DFT results

crystal	space group	theory	G-modulus [GPa]	Young's modulus (Y) [GPa]	lateral contraction ratio ν	mass per unit volume [g cm⁻³]	hydrostatic bulk modulus [GPa]	universal anisotropic index
Al3 Mn4	C2/m	DFT (r2SCAN)	56.6	136	0.20	4.94	73.3	2.1
Pd1 Pt3 V2	Pmm2	DFT (r2SCAN)	107	276	0.29	15.1	223	0.89
Ca1 Fe1 Ir1 P2	I-4m2	DFT (r2SCAN)	54.6	135	0.23	7.41	75.5	1.4
As1 B2 Ta5	I4/mcm	DFT (r2SCAN)	168	414	0.23	14.8	255	0.07
Rh5 Ti1 Zn4	P4/mmm	DFT (r2SCAN)	83.5	220	0.32	10.1	199	0.35
C4H8CuN2O6	P21/c	r2SCAN+rVV10	6.0	16.4	0.36	1.88	16.9	6.0
RbCr(C2O4)2·2H2O	C2/m	r2SCAN+U	11.2	28.7	0.28	2.37	18.4	2.2
tetragonal adamantane (C10H16)	-	r2SCAN+rVV10	7.2	18.0	0.24	1.24	11.8	0.81
Bi2 La4 O1	I4/mmm	r2SCAN+rVV10	29.9	77.8	0.30	7.90	63.1	0.62
ε-Ag2V4O11	-	DFT (r2SCAN)	34.2	91.0	0.33	4.86	74.4	1.8
Ba1 Ca1 Ga2 Si2	P63/mmc	DFT (r2SCAN)	43.4	104	0.20	4.31	55.0	0.27
MgInGa2	P4/mmm	DFT (r2SCAN)	13.6	37.5	0.38	5.77	53.3	0.34
Al4 Ga1 Mg1	Cmmm	DFT (r2SCAN)	33.1	86.4	0.31	3.31	73.3	0.28
C9H24Cl2N2O	P-1	r2SCAN+rVV10	4.5	12.0	0.35	1.23	12.8	3.5
Ba1 Ca2 In4 Sr1	R-3m	DFT (r2SCAN)	17.9	45.2	0.26	4.93	32.1	0.98
Al2 Ca1 Ga1 Zn1	I4mm	DFT (r2SCAN)	57.7	136	0.18	3.97	69.9	0.07
Li4BeN2	R-3m	DFT (r2SCAN)	50.7	124	0.22	1.66	71.8	1.6
Au1 Mn2 N1 Ni1	P4/mmm	DFT (r2SCAN)	74.0	192	0.30	10.2	156	0.15
B2 Ir1 Ni3	C2/m	DFT (r2SCAN)	69.1	189	0.37	10.7	228	4.1
As1 Bi2 Y3	P-3m1	r2SCAN+rVV10	41.8	104	0.24	7.32	67.4	0.95
Co3 Cu1 O16 P4	Pm	r2SCAN+U	49.2	115	0.17	3.76	57.6	0.72
Al1 Ca2 Cu1 Ir1	Imm2	DFT (r2SCAN)	34.7	89.8	0.29	5.83	71.3	0.25
F4 In1 V1	C2/c	r2SCAN+U	22.1	54.5	0.23	4.53	33.9	2.4
S2 Se3 Sn6 Te1	C2/m	r2SCAN+rVV10	21.0	53.4	0.28	5.81	37.6	2.4
PdCu6Au	P-6m2	DFT (r2SCAN)	49.3	135	0.36	11.2	164	0.38
Eu3 Nb1 O6	P21/c	DFT (r2SCAN)	60.1	158	0.31	7.49	138	0.38
Al10 Ce1 Ru2	Cmcm	DFT (r2SCAN)	83.6	203	0.21	4.80	117	0.11
In1 La2 Sn8	P4/mmm	DFT (r2SCAN)	17.1	45.9	0.34	7.01	48.5	1.1
Ca2ZnGa3Al4	P-4m2	DFT (r2SCAN)	32.3	83.1	0.29	3.90	64.8	0.67
Al2 Cu3 Zn2	R-3m	DFT (r2SCAN)	45.5	121	0.33	6.44	119	3.2
As1 Cu2 La1 N1	Cmcm	DFT (r2SCAN)	60.8	156	0.28	7.55	119	0.14
Y3Zr3Rh9Si2	P-62m	DFT (r2SCAN)	70.0	184	0.31	8.61	164	0.02